Calculations on Hf_Mo (next to 9 Ge) in TaMo₃Ge₇Si (Pm) (site fraction 1/6) with PET-OMat-S (machine-learned potential) yield a ΔE_sub of -0.5 eV.